We ran r²SCAN on an O atom (bonded to 1 Ga and 3 Zn; 3.77 Å from the defect) at interstitial H (charge -1; as a hydroxyl; nearest metals In at 2.6 Å, Zn at 2.6 Å, Ga at 2.7 Å, Ga at 2.8 Å and In at 3.0 Å) in InGaZnO4 in the amorphous phase (remark: not checked against measurements; a learned potential made the glass; metals trap two of the electrons, and in HSE06 such forms are almost never as stable as charge +1; includes a lasting rearrangement of the glass; without the cell's charged background, about 0.2 eV higher per unit of positive charge; with the core hole its sign may differ) and found that its initial-state O 1s binding-energy shift (relative to its element's mean in the defect-free film) is 0.53 eV and its initial-state O 1s binding-energy shift (relative to the same atom without the defect) is 0.19 eV.